Q: What does r2SCAN on r2SCAN+rVV10 geometries give for an O atom (in a molecule with no bond to the surface; bonded to H and S; donating an H bond to O) of intact adsorbed MeSO3H on a-HfO2 (6.7 OH/nm²) (coverage 0.84 per nm²) (remark: one small patch, and a learned potential made the glass; at best metastable, as a reacted form is lower)?
A: The Bader charge of O (ground state) is -1.36 e, the Bader charge of O (with the core hole, counting its charge) is -0.79 e and the adsorbate's gain of Bader electrons with the core hole (which overstates the charge transfer) is 0.14.

Task: estimate the r2SCAN on r2SCAN+rVV10 geometries result for an O atom (bonded to N, and to Zr of the surface) of intact adsorbed N2O on ZrO2(-111) (monoclinic, clean surface) (coverage 0.75 per nm²) (remark: less sure, as electrons probably drifted into a level that the hole pulls down).
Answer: Bader charge of O (with the core hole, counting its charge) -0.26 e and adsorbate's gain of Bader electrons with the core hole (which overstates the charge transfer) 0.17

Task: estimate the r2SCAN on r2SCAN+rVV10 geometries result for an O atom (in CHO; bonded to C, and to Si of the surface) of reacted CO (turned into CH2NO (with NH2 from the slab, on Si)) on (101) surface of α-cristobalite SiO2 with NH2 at a coverage of 4.9 nm⁻² (coverage 0.61 per nm²) (remark: one of several forms of this termination; the surface is metastable, as it has a lower form; other products may be lower).
Answer: Bader charge of O (ground state) -1.40 e, Bader charge of O (with the core hole, counting its charge) -0.80 e and adsorbate's gain of Bader electrons with the core hole (which overstates the charge transfer) 0.41